Formula	Space group	System	Theory	Phonon-limited (1/ρ)(dρ/dT) at room temperature [% per K]
Hf4BeB7	P-6m2	spin-orbit: if heavy	Ziman's formula (on r2SCAN's electron-phonon coupling, with PBEsol's spin-orbit correction)	0.485